First-principles data

Within r²SCAN, the (001) surface of Cu2ZnSnS4 (I-42m) (ending in half a plane of Cu over 2 S) is found to have a surface energy of 0.41 J/m2.
Within r²SCAN, the (001) face of CoP2 (P21/c) (P termination above P and Co) is found to have a surface energy of 1.38 J/m2.
The (001) face of ordered Ba0.5Ca0.5O (Pnma) (O termination above Ca) was studied in r²SCAN, where its surface energy equals 1.07 J/m2.
The (110) face of WCaBa2O6 (I4/m) (half a layer of Ba termination above O) was studied in r²SCAN, where its surface energy equals 1.14 J/m2.
The (011) surface of Ir3B2 (Imma) (ending in half a plane of Ir over IrB) was studied in r²SCAN, where its surface energy equals 2.69 J/m2.
The (001) surface of Ca2Cu2Al3 (C2/m) (ending in half a plane of Al over Cu) was studied in r²SCAN, where its surface energy equals 1.05 J/m2.
Within r²SCAN, the (010) face of Sc4O (Cmce) (Sc termination above Sc and O) is found to have a surface energy of 1.31 J/m2.
Within r2SCAN+U, the (110) face of cubic MnSrO3 (half a layer of O termination above SrMnO) is found to have a surface energy of 1.37 J/m2.
Within r²SCAN, the (110) surface of La5Si4 (P41212) (ending in half a plane of La over 2 Si) is found to have a surface energy of 0.93 J/m2.
Within r²SCAN, the (10-11) face of Zn2Cu2Ca3As4 (P-3m1) (Ca (out of CaAs) termination above Cu, As (out of CaAs) and As) is found to have a surface energy of 1.02 J/m2.
Within r²SCAN, the (001) face of AgKF4 (I4/mcm) (half a layer of Ag termination above 2 F) is found to have a surface energy of 0.41 J/m2.
Within r²SCAN, the (10-11) face of 4H-Ge (Ge termination above Ge and Ge) is found to have a surface energy of 1.17 J/m2. As measured, Ge (Fd-3m) has a surface energy of 1.06 J/m² ({111} implied).
The (201) face of Ga2Rh5As (Pbam) (RhGa termination above Rh) was studied in r²SCAN, where its surface energy equals 1.66 J/m2.
Within r²SCAN, the (021) face of LaGe (Cmcm) (La termination above Ge) is found to have a surface energy of 0.77 J/m2.
The (100) surface of Ba2MgSi2O7 (P-421m) (ending in O over Ba) was studied in r²SCAN, where its surface energy equals 1.20 J/m2.
The (001) face of SnSO4 (P-1) (half a layer of O termination above S) was studied in r2SCAN+rVV10, where its surface energy equals 0.40 J/m2.
Within r²SCAN, the (001) face of B19 PtMo (Pt termination above Mo) is found to have a surface energy of 2.38 J/m2.
The (01-12) face of Ga2Ti5C3 (R-3m) (Ga termination above Ti, Ti, C and TiC) was studied in r²SCAN, where its surface energy equals 2.05 J/m2.
The (101) face of ottemannite Sn2S3 (Pnma) (Sn termination above half a layer of S and 2 S) was studied in r2SCAN+rVV10, where its surface energy equals 0.29 J/m2.
Within r2SCAN+rVV10, the (131) face of La6P5F (C2/m) (La6P5F termination above La6P5F) is found to have a surface energy of 0.82 J/m2.
Within r²SCAN, the (102) face of MgCa3O4 (Pmmm) (MgCa3O4 termination above MgCa3O4) is found to have a surface energy of 0.75 J/m2.
The (111) face of cubic Laves phase Fe2Sc (half a layer of Fe termination above Sc) was studied in r²SCAN, where its surface energy equals 2.10 J/m2.
Within r²SCAN, the (001) face of CaO2 (I4/mmm) (O termination above Ca) is found to have a surface energy of 0.21 J/m2.
Within r²SCAN, the (110) face of B20 RuSi (Si termination above RuSi) is found to have a surface energy of 2.38 J/m2.